According to MACE-MPA-0+D3(BJ) (machine-learned potential), PbAl2TiO6 (Imm2) has an average volume per atom of 10.4 A^3/atom. At the PBEsol level, tetragonal AlN2Sc (P4/mmm, #123) (+0.8% biaxial strain in the (110) plane) shows a calculated smallest direct gap of 0.573 eV. According to PBE, tetragonal O6Pb2TaTi (P4/mmm, #123) (-0.5% uniaxial strain along [100]) (remark: doubtful) has a magnetic moment per atom of 0.07 μ_B/atom. At the PBEsol level, tetragonal Cu2Se2Tl (I4/mmm, #139) (remark: without LO-TO splitting) shows a highest optical phonon frequency at Γ of 201 cm⁻¹. According to HSE06@PBE, tetragonal AsBiLi2O8Pt4 (P4mm, #99) has a calculated energy gap of 1.62 eV. According to MACE-MPA-0 (machine-learned potential), monoclinic CoLaSb3 (C2/m, #12) has an average volume per atom of 25.1 A^3/atom. According to PBE+U, a 2D sheet of ferrous chromate (+3% uniaxial strain in its plane, at right angles to a shortest lattice vector, other dimensions held) has a density of states within about 0.2 eV of the Fermi energy of 0.077 states/eV per atom, a degree of spin polarisation around EF of 100 % and a maximum local spin moment of 3.505 Bohr magnetons. At the MACE-MPA-0 (machine-learned potential) level, orthorhombic In2N5Sc2Y (Immm, #71) (+2% biaxial strain in the (100) plane) shows an average volume per atom of 13.2 A^3/atom. According to LAK, orthorhombic FeHf2NaO6 (Amm2, #38) (remark: not the ground state; doubtful: it includes the strain energy of another functional's geometry) has a formation energy of -2.86 eV/atom. According to PBEsol, tetragonal Pd2TiZn (P4/mmm, #123) has a lattice constant a of 3.219 angstrom, a c-axis lattice parameter of 5.615 angstrom, a theoretical density of 9.304 g/cm3 and a mean distance to the closest neighbouring atom of 2.673 angstrom. At the SevenNet-l3i5 (machine-learned potential) level, orthorhombic Br3Cl3Cs2Pb2 (Pmm2, #25) (remark: without LO-TO splitting) shows a highest optical phonon frequency at Γ of 190 cm⁻¹. According to PBE, GaAl2PAs2 (P3m1) (+2.25% biaxial strain in the (0001) plane, other dimensions held) (remark: without LO-TO splitting) has a highest optical phonon frequency at Γ of 406 cm⁻¹. At the PBEsol level, TaNbO4 (Pmmm) (-2.4% uniaxial strain along [010]) shows a density of states within about 0.4 eV of the Fermi energy of 0.462 states/eV per atom and an axial stress under uniaxial loading (tensile positive) of -10.83 GPa. At the GW (G0W0@PBE) level, monoclinic Pb2S2SeZn (Cm, #8) (remark: doubtful: the cell's symmetry or starting geometry may have kept it from a lower structure) shows a calculated smallest direct gap of 0.979 eV. According to PBE, hexagonal N3NbTa2 (P-6, #174) (-2.25% biaxial strain in the (10-10) plane, other dimensions held) (remark: doubtful) has a density of states within about 0.2 eV of the Fermi energy of 0.102 states/eV per atom. According to MS2, monoclinic AsGa8P7 (Cm, #8) has a calculated smallest direct gap of 1.839 eV. At the PBE level, hexagonal HgMgPbSe3 (P-6, #174) shows a density of states within about 0.2 eV of the Fermi energy of 0.562 states/eV per atom. At the PBEsol level, a sheet of V2Te3S shows a density of states within about 0.2 eV of the Fermi energy of 0.674 states/eV per atom, a degree of spin polarisation around EF of -14.30 % and a maximum local spin moment of 0.713 Bohr magnetons. At the PBE level, rhombohedral yttrium monoaluminate (R32, #155) (+2.4% uniaxial strain along [1-100], other dimensions held) shows a calculated energy gap of 4.05 eV. At the WC level, double perovskite Ba2YBiO6 (Fm-3m) shows a calculated smallest direct gap of 2.286 eV. According to PBE, orthorhombic H4Li3Na (Pmmm, #47) (-1.5% biaxial strain in the (100) plane) has a static k value of 38.0. At the PBEsol level, trigonal O3ScY (P3m1, #156) (at 10 GPa) (remark: without LO-TO splitting) shows a highest optical phonon frequency at Γ of 584 cm⁻¹. At the PBE+D3(BJ) level, ilmenite cadmium metastannate (at 3 GPa) shows an average volume per atom of 13.2 A^3/atom. According to MACE-MPA-0 (machine-learned potential), CrZr3N4 (R-3m) has an average volume per atom of 11.3 A^3/atom.